## VMoO2 (space group Pc)
r²SCAN+U results
elastic constant C46: -16.3 GPa

## HfNb3 (space group Immm, no. 71)
r²SCAN results
Hf 5d orbital occupancy per atom: 2.9
occupied Hf 5d band centre relative to E_F: -1.59 eV
Nb 4d orbital occupancy per atom: 4.3
occupied Nb 4d band centre relative to E_F: -1.56 eV

## Ag6TeSe2 (space group C2/c, no. 15)
r²SCAN results
calculated VBM–CBM gap: 0.00 eV

## YPd2In5 (space group Immm, no. 71)
r²SCAN results
mean atomic volume: 22.2 Å3/atom

## Pd5Au2Ga (space group I4/mmm, no. 139)
r²SCAN results
net spin moment with SOC: 0.00 μB per formula unit

## Ag8InGa4 (space group C2/m, no. 12)
r²SCAN results
real part of the dielectric function at 633 nm: -23
imaginary dielectric function ε_2(633 nm): 17

## Dy (space group R-3m)
r²SCAN results
free-carrier plasma frequency: 3.02 eV
root mean square (RMS) electron velocity on the Fermi surface: 3.83 ×10⁵ m/s
interconnect figure of merit ρλ: 21.4 ×10⁻¹⁶ Ω m²
lowest free-carrier plasma energy: 1.86 eV
ω_p,max: 3.46 eV
resistivity scaling figure of merit ρλ for the best axis: 16.7 ×10⁻¹⁶ Ω m²

## LaAg2Sn2 (space group P21/m, no. 11)
r²SCAN results
R at λ = 450 nm: 52 %
R at λ = 550 nm: 53 %
R at λ = 633 nm: 54 %
R at λ = 650 nm: 54 %

## LiMnI3 (space group C2/m, no. 12)
HSE06 results
calculated minimum direct band gap: 4.22 eV
calculated energy gap including spin-orbit interaction: 3.99 eV

## Pt3InSb2 (space group Cmcm, no. 63)
r²SCAN results
Pt 5d partial density of states at the Fermi level per eV per Pt atom: 0.26
In 5s partial density of states at the Fermi level per eV per In atom: 0.067
In 5p partial density of states at the Fermi level per eV per In atom: 0.29
Sb 5s partial density of states at the Fermi level per eV per Sb atom: 0.081
Sb 5p partial density of states at the Fermi level per eV per Sb atom: 0.38

## Rb3AgZn2F9 (space group P-3m1, no. 164)
r²SCAN results
magnetic transition temperature (MFA): 232 K
Weiss temperature: 232 K
energy width of the spin-wave spectrum: 185 meV

## Ba4As2Te (space group I41/amd, no. 141)
r²SCAN+rVV10 shifted to the HSE06 gap results
calculated absorption edge offset above E_g: 0.44 eV
energy at which direct absorption first reaches 10 per micrometre: 2.18 eV
direct absorption coefficient at 589 nm: 4.4 per μm
ideal PCE at 0.5 μm absorber thickness (direct transitions only): 20.1 %